Computed values

- α-cristobalite SiO2(101) with 4.9 single silanols per nm², F atom (in F4W; bonded to W; accepting an H bond from O; one of 2 alike) of the adsorbed product of the step O-H* + O-WF5* → (O)2WF4* + HF (earlier: WF6 binds at O-H and loses F as HF), coverage 0.61 per nm²: HSE06 ΔSCF on r2SCAN+rVV10 geometries (remark: not checked against measurements; the product may have lower forms; less sure, as electrons probably drifted into a level that the hole pulls down) F 1s core-level shift (CLS) from the line of F bound to W in gas-phase WF$_{6}$ -1.51 eV
- clean monoclinic HfO$_{2}$(-111) slab, F atom (in F5W; bonded to W; 2.8 Å above the adsorbate-free surface's top heavy atom) of the adsorbed product of the step WF6 → WF5* + F*, surface coverage 0.76 nm⁻²: PBEsol ΔSCF on r2SCAN+rVV10 geometries (remark: not checked against measurements; the product may have lower forms) F 1s core-level shift (CLS) from the line of F bound to W in gas-phase WF$_{6}$ -3.25 eV